Computed values

Mg2SbAsSe6 [R3] / rev-vdW-DF2 / optical absorption threshold at 10 per micron: 1.344 eV / 589 nm reflectivity: 33.71 % / 589 nm refractive index: 2.967 / k (589 nm): 1.472 / 193 nm refractive index: 1.942 / k (193 nm): 1.914
(101)-oriented Sr2Cu surface [I4/mcm], 7.7 Å film / PET-MAD-S 1.6 (machine-learned potential) / surface energy σ: 0.4 J m-2
(10-10)-oriented ZrNi2Sn surface [P63/mmc], 11.0 Å film / LDA / density of states N(E) averaged over approximately EF ± 0.2 eV: 0.802 states/eV per atom
Au4Ga3Sn3 [P3m1], Va(Au)× (site 1 of 4), 40-atom cell, from the pure elements / r²SCAN (remark: doubtful) / E_form: 0.5 eV